Simulation summary

B3LYP-D4/C-PCM predicts that the second reaction intermediate of Sn-O bond breaking in the wet etching of SnO2 by aqueous HF2⁻ (cluster model Sn(OH)3-OSn(OH)3) (6 further explicit waters, etchant at 1 mol/L, a path on which the metal first binds the new group; at this point: with the bond whole and a new group other than water on the metal) has a Sn-O distance (bond to the leaving group) of 2.130 Å.

r2SCAN on HSE06 geometries gives the Al–Zr complex (Al_Hf–Zr_Hf) in monoclinic HfO2 (charge 0, spin 1/2, about C1 symmetry, nucleus: Zr with 7 O at 2.05 to 2.42 Å, part of the defect, 4.75 Å from the atom with the most spin) (remark: a lower, rearranged state exists; the isotropic part lacks core polarization; in a test radical the isotropic part was over 25% off the all-electron value) an axial ⁹¹Zr hyperfine coupling b (A∥ = a + 2b) of -0.11 MHz.

optB88-vdW//rev-vdW-DF2 predicts that the reaction SiI3OCH3* → SiI2OCH3* + I* on Si-terminated NbSi2(10-12) (remark: not checked against measurements) has a reaction energy (each species adsorbed separately) of -1.60 eV.

harmonic transition-state theory on r2SCAN+rVV10//rev-vdW-DF2 gives the reaction CH3CH(CH3)OH* → CH3CH(CH2)OH* + H* on Rh(111) precovered with 9.9 F per nm² (1.01 nm² cell) (remark: the same calculation in rev-vdW-DF2 missed its lab check on clean surfaces' barriers; any barrier to entering the layer is left out; the slab's lower magnetic state isn't used; may be too fast, as any rise to the separated fragments isn't counted) a log10 of the reaction probability per collision from the gas (300 °C, if the layer doesn't block it) of 0.0.